GaAs (F-43m), ordered alloy with Mn on 1 of 8 Ga sites, neutral Ga7MnAs8 cell of symmetry F-43m, in tension along [111], other stresses relaxed by r2SCAN => total magnetization per 16-atom cell under 0% tensile strain 4 μ_B, total magnetization per 16-atom cell under 1% tensile strain 4 μ_B, total magnetization per 16-atom cell under 2.5% tensile strain 4 μ_B, total magnetization per 16-atom cell under 5% tensile strain 4 μ_B, total magnetization per 16-atom cell under 7.5% tensile strain 4.01 μ_B, total magnetization per 16-atom cell under 10% tensile strain 4.03 μ_B